Simulation summary

## orthorhombic Cs5F2NbO4 in Amm2, #38
r2SCAN+rVV10 results
mh* (∥ a): 1.7 m₀
b-axis hole effective mass: 28 m₀

## triclinic Bi2K2S3Se in P1, #1
r2SCAN+rVV10 results
valence-band hole effective mass at an angle of 6° to a: 0.78 m₀
mh* (6° from b): 2.2 m₀
effective mass of holes at 5° to the ab-plane normal: 3.5 m₀

## monoclinic Br3O2Sr2 in C2/m, #12
r2SCAN+rVV10 results
mh* (∥ a): 8.7 m₀
b-axis hole effective mass: 16 m₀
hole effective mass perpendicular to the ab plane: 21 m₀

## rhombohedral BaBiCaI in R-3m, #166
r2SCAN+rVV10 results
basal-plane hole effective mass: 6.0 m₀
c-axis hole effective mass: 4.5 m₀